crystal, symmetry, case, method, result
PdCu, R-3m, -, rSCAN, electronic density of states near the Fermi level (within about 0.4 eV) 1.002 states/eV per atom
SbS2, C2/m, under biaxial strain of +0.5% in the (001) plane, optB86b-vdW, strain energy 0.279 meV/atom; average in-plane stress (tensile positive) 0.435 GPa
TiTaCr4, F-43m, under biaxial strain of +2% in the (110) plane, LDA, electronic density of states near the Fermi level (within about 0.2 eV) 0.653 states/eV per atom; strain energy 11.89 meV/atom; average in-plane stress (tensile positive) 7.029 GPa
Na2RuCl6, R-3, on the lattice of Na2RuBr6, PBEsol, electronic density of states near the Fermi level (within about 0.2 eV) 0.757 states/eV per atom; degree of spin polarisation around EF -100 %; maximum spin magnetic moment on a single atom 1.520 μB